{"formula": "BaCaHf2O6", "sg": "Imm2", "case": "neutral O vacancy (site 3 of 3), 30-atom cell", "xc": "r2SCAN+rVV10", "computed largest gap near EF [eV]": 3.186, "computed energy gap between occupied and unoccupied states [eV]": 1.345}
{"formula": "V4W5(110) surface", "sg": "I4/mmm", "case": "thickness t = 13.0 Å", "xc": "v2-sregTM", "density of states N(E) averaged over approximately EF ± 0.2 eV [states/eV per atom]": 0.833}
{"formula": "In2Al2PSb3", "sg": "P1", "case": "substitutional Si impurity at the Sb site (site 1 of 3), 1 of 12 replaced", "xc": "DFT-r2SCAN", "energy of substitution [eV]": 1.37}
{"formula": "NbW3Ni4Ge4", "sg": "Pm", "xc": "DFT-r2SCAN", "density of states N(E) averaged over approximately EF ± 0.4 eV [states/eV per atom]": 0.433}
{"formula": "Na4BeAlSi4O12Cl", "sg": "I-4", "case": "neutral Si vacancy, 46-atom cell", "xc": "SCAN0", "computed energy gap between occupied and unoccupied states [eV]": 3.277, "cell spin magnetic moment [Bohr magnetons]": 4, "largest local spin magnetic moment μ_spin [Bohr magnetons]": 0.912}
{"formula": "ZrTiN", "sg": "C2/m", "case": "(001) surface, 9.9 Å film", "xc": "DFT-PBEsol", "surface formation energy [J m⁻²]": 2.07}
{"formula": "NbSe2", "sg": "P6_3/mmc", "case": "substitutional Li impurity at the Nb site (site 1 of 2), 1 of 12 replaced", "xc": "rVV10", "density of states N(E) averaged over approximately EF ± 0.4 eV [states/eV per atom]": 0.647}
{"formula": "Co3NiCu4", "sg": "P3m1", "xc": "DFT-r2SCAN", "ΔEf [eV per atom]": 0.09}
{"formula": "Ta2Nb", "sg": "I4/mmm", "xc": "DFT-PBEsol", "remark": "without LO-TO splitting", "ω_max(Γ) [cm-1]": 182}
{"formula": "La4RhGa3", "sg": "Pmm2", "case": "neutral missing Rh atom, cell size N_atoms = 32", "xc": "DFT-HSE06", "density of states N(E) averaged over approximately EF ± 0.4 eV [states/eV per atom]": 0.759}
{"formula": "Pt4Pd5Ge4", "sg": "I4/m", "xc": "PET-OMat-S (machine-learned potential)", "remark": "without LO-TO splitting", "ω_max(Γ) [cm-1]": 217}
{"formula": "Sr2Rh2GeSi", "sg": "P4mm", "case": "neutral missing Rh atom, cell size N_atoms = 24", "xc": "r2SCAN+rVV10", "density of states N(E) averaged over approximately EF ± 0.4 eV [states/eV per atom]": 0.556}
{"formula": "Hf2ZrC2N", "sg": "Cm", "xc": "SevenNet-l3i5 (machine-learned potential)", "shear modulus (VRH average) [GPa]": 140.6, "E_VRH [GPa]": 351.6, "highest Γ-point phonon frequency of the simulation cell [cm-1]": 673.9, "alloy formation enthalpy from the P-3m1 parent compounds Zr3C2N and Hf3C2N [meV atom⁻¹]": 1.529, "ν_VRH": 0.251, "longitudinal wave velocity of the polycrystalline aggregate [km s⁻¹]": 6.271}
{"formula": "Mo2GaC", "case": "(10-10)-oriented film, roughly 8 Å in thickness, outermost Ga sites occupied by Al", "xc": "DFT-r2SCAN", "computed energy gap [eV]": 0.00}
{"formula": "SrPd2Ga3", "sg": "P6/mmm", "case": "substitutional Zr impurity at the Sr site, dopant: Zr, 25%", "xc": "DFT-PBEsol", "density of states N(E) averaged over approximately EF ± 0.4 eV [states/eV per atom]": 0.469}
{"formula": "Cd3HgZnS5(11-20) surface", "sg": "R3m", "case": "thickness t = 6.1 Å", "xc": "r2SCAN+D3(BJ)-ATM", "ionisation energy [eV]": 6.03}
{"formula": "TaIrSi", "sg": "Pnma", "case": "(001) surface, 14.5 Å film", "xc": "TASK", "computed energy gap [eV]": 0.00}
{"formula": "CaTaNO2", "sg": "I4/mcm", "xc": "DFT-r2SCAN", "average volume per atom [Å^3/atom]": 12.2}
{"formula": "W4Mo4Cr(110) surface", "sg": "Fmmm", "case": "thickness t = 8.0 Å", "xc": "DFT-PBEsol", "computed energy gap [eV]": 0.00}
{"formula": "PtCu3(0001) surface", "sg": "P6_3/mmc", "case": "thickness t = 4.2 Å", "xc": "DFT (LDA)", "remark": "doubtful", "density of states N(E) averaged over approximately EF ± 0.2 eV [states/eV per atom]": 0.458}
{"formula": "Ba2N2At", "sg": "C2/c", "xc": "DFT-r2SCAN", "ΔEf [eV per atom]": -1.19}
{"formula": "β-Co", "case": "substitutional Ca dopant, 1 of 27 replaced", "xc": "GAM", "remark": "doubtful", "cell spin magnetic moment [Bohr magnetons]": 45.69}
{"formula": "In2Al3As2Sb3", "sg": "Cm", "case": "substitutional Si impurity at the As site (next to 1 Al and 3 In), 1 of 6 replaced", "xc": "GAM", "remark": "doubtful: it includes the strain energy of another functional's geometry", "energy of substitution [eV]": 1.39}
{"formula": "K3In2Br5", "sg": "I4/mmm", "xc": "r2SCAN+SOC", "hole effective mass mh* harmonically averaged over directions [m₀]": 0.473}
{"formula": "V2MoAu(110) surface", "sg": "P4/mmm", "case": "thickness t = 11.0 Å", "xc": "WC", "density of states N(E) averaged over approximately EF ± 0.2 eV [states/eV per atom]": 1.121}
{"formula": "Y3C", "case": "(11-20)-oriented film, thickness ≈ 7 Å", "xc": "DFT-PBEsol", "density of states N(E) averaged over approximately EF ± 0.2 eV [states/eV per atom]": 0.977}
{"formula": "AuAg2In(100) surface", "sg": "I-4m2", "case": "thickness t = 6.3 Å", "xc": "DFT-r2SCAN", "E_vac − EF [eV]": 4.30}
{"formula": "Co2Ni7(11-20) surface", "sg": "P-31m", "case": "thickness t = 4.2 Å", "xc": "DFT-HSE06", "remark": "doubtful: it includes the strain energy of another functional's geometry", "surface formation energy [J m⁻²]": 1.88}
{"formula": "Ga2Te5", "sg": "I4/m", "case": "V substituting for Ga, 1 in 8", "xc": "DFT-r2SCAN", "energy of substitution [eV]": 0.45}
{"formula": "Rb2CdCl2Br2", "sg": "I4/mmm", "case": "Te substituting for Br, 1 in 10", "xc": "DFT-r2SCAN", "a [Å]": 5.279, "c lattice constant [Å]": 17.01, "average distance from the dopant site to its nearest neighbor [Å]": 2.821, "volume change per atom [%]": 1.422}
{"formula": "BaSr3PBr5", "sg": "Imm2", "xc": "DFT-PBEsol", "average volume per atom [Å^3/atom]": 34.0}
{"formula": "Mg4RhNi", "sg": "P4/mmm", "case": "neutral missing Rh atom, supercell size: 24 atoms, reference: pure elements", "xc": "DFT-r2SCAN", "formation enthalpy [eV]": 1.63}